DFT results

uncovered (111) face of copper, adsorbed product of the step AlMe2(OiPr) → AlMe(OiPr)* + Me*, 1.14 nm⁻² coverage / r2SCAN on r2SCAN+rVV10 geometries (remark: the product may have lower forms) / surface work function in the presence of the adsorbate 3.91 eV